Computed values

Crystal	Symmetry	System	Theory	Remark	Result
trigonal MgPb₂Zn₃Se₆	P31m	-	LDA	-	hole mass (harmonic mean over directions) 0.440 m_e
LiCu2SbI6	P4/m	-	PBE	doubtful: the gap is so narrow that the bands may be inverted	hole mass (harmonic mean over directions) 0.042 m_e
orthorhombic ditantalum pentoxide	Pmmn	+2.25% (001) biaxial strain, out-of-plane dimension fixed	vdW-DF	-	hole mass (harmonic mean over directions) 2.294 m_e
triclinic TiGeSi₂N₄O₂	P1	under uniaxial strain of +2% in the [010] direction	PBE	-	hole mass (harmonic mean over directions) 2.603 m_e; energy relative to the unstrained cell 2.403 meV/atom; uniaxial stress, positive in tension 2.935 GPa
rhombohedral Sc₃GaO₆	R3	(112̄0)-plane biaxial strain: +1.5%	revTPSS	doubtful	hole mass (harmonic mean over directions) 1.326 m_e
In3AlN4	Cm	-0.75% biaxial strain in the (001) plane	RPBE	-	hole mass (harmonic mean over directions) 0.173 m_e; energy relative to the unstrained cell 1.066 meV/atom; mean in-plane stress, positive in tension -1.538 GPa
rhombohedral Cd₂BiTaO₆	R3̄	(0001)-plane biaxial strain: -2%	PBE	doubtful	hole mass (harmonic mean over directions) 0.679 m_e; energy relative to the unstrained cell 10.33 meV/atom
monoclinic InGa₂Al₃N₆	Cm	-	PBEsol	-	hole mass (harmonic mean over directions) 0.576 m_e
trigonal YAlN₂	P3m1	-	LDA	-	hole mass (harmonic mean over directions) 1.829 m_e
monoclinic titanium orthosilicate	P2₁/c	at the lattice parameters of SnSiO₄	r2SCAN	-	hole mass (harmonic mean over directions) 1.828 m_e
rhombohedral zinc silicon nitride	R3̄m	sheared by +3.6% between the [0001] and [112̄0] axes	PBE	-	hole mass (harmonic mean over directions) 0.664 m_e
w-boron nitride	P6₃mc	-	PBE	-	hole mass (harmonic mean over directions) 0.696 m_e
cubic TlCaLaMoO₆	F4̄3m	-	AM05	-	hole mass (harmonic mean over directions) 1.073 m_e
CdZnTe2	P3m1	-	PBEsol	-	hole mass (harmonic mean over directions) 0.182 m_e; shear modulus (Hill average) 17.50 GPa; Young's modulus (Hill average) 46.43 GPa; elastic constant C11 67.42 GPa; elastic constant C12 33.88 GPa
rhombohedral tetraaluminium tricarbide	-	(0001)-plane biaxial strain: +1.6%	GLLB-SC	-	hole mass (harmonic mean over directions) 0.749 m_e
Hf3ZrO8	P-42m	-0.75% biaxial strain in the (001) plane	r2SCAN	doubtful	hole mass (harmonic mean over directions) 1.300 m_e